r²SCAN predicts that annealed fcc Al(100) surface with 15.7 randomly deposited O atoms per nm² (configurational average (2 samples), supercell area A = 128 Å²) has a mean Al-O nearest-neighbour distance for bonds between added atoms and the substrate of 1.84 angstrom.

r²SCAN gives D019 Al3Y(0001) with 16.0 O atoms per nm², deposited at random and annealed (configurational average (2 samples), supercell area A = 137 Å²) a mean Al-O nearest-neighbour distance for bonds between added atoms and the substrate of 1.80 angstrom and a mean Y-O nearest-neighbour distance for bonds between added atoms and the substrate of 2.30 angstrom.

r²SCAN predicts that CsCl-type IrAl(110) with an ordered adlayer of one O atom per primitive surface cell ((1×1) surface cell) (remark: the layer's order was imposed) has a mean Al-O nearest-neighbour distance for bonds between added atoms and the substrate of 1.80 angstrom and a mean Ir-O nearest-neighbour distance for bonds between added atoms and the substrate of 2.15 angstrom.

r²SCAN predicts that Al-terminated θ-CuAl2(100) with 7.8 O atoms per nm², deposited at random and annealed (mean over 2 realizations, cleaved with the outermost layer 1.09 Å above the underlying (Al) layer, in-plane cell area 115 Å²) (remark: the bare face reconstructs in this cell) has a mean Al-O nearest-neighbour distance for bonds between added atoms and the substrate of 1.83 angstrom.

r²SCAN gives fcc Al(100) with a thin SiO₂ capping layer generated by melt-quench (layer areal density 40 atoms/nm², average of 2 samples, 128 Å² in-plane cell) (remark: a learned potential made the layer) a mean Al-O nearest-neighbour distance for bonds between added atoms and the substrate of 1.83 angstrom and a mean Al-Si nearest-neighbour distance for bonds between added atoms and the substrate of 2.48 angstrom.

r²SCAN gives L12 Al3Li(111) with 8.1 O atoms per nm², deposited at random and annealed (configurational average (2 samples), supercell area A = 111 Å²) a mean Al-O nearest-neighbour distance for bonds between added atoms and the substrate of 1.79 angstrom and a mean Li-O nearest-neighbour distance for bonds between added atoms and the substrate of 1.92 angstrom.